First-principles data

SbTaS4 (P3m1) by SCAN (remark: doubtful: it includes the strain energy of another functional's geometry) => formation energy -0.55 eV/atom